Within B3LYP-D4/C-PCM, the third transition state in the aqueous oxidation of the Ga-As bond of Ga(OH)2(H2O)-AsH2 (a cluster model of GaAs) by HO2⁻ (3 further explicit waters, etchant at 1 mol/L, multistep oxidation; at this point: Ga-O forms) is found to have a d(Ga–As) for the bond to the leaving group of 2.545 angstrom, an unsigned wavenumber of the imaginary mode of 84 cm-1, an incipient Ga–O bond length of 2.654 angstrom and an angle of the bond being formed to the leaving-group bond of 178 °.